HfZr3VN5 in I4mm, (110) surface, 4.5 Å film | HSE06 hybrid DFT (remark: not the ground state) | density of states N(E) averaged over approximately E_F ± 0.2 eV: 0.302 states/eV per atom | near-E_F spin polarization: -12.79 % | maximum atom-resolved spin moment: 2.016 μB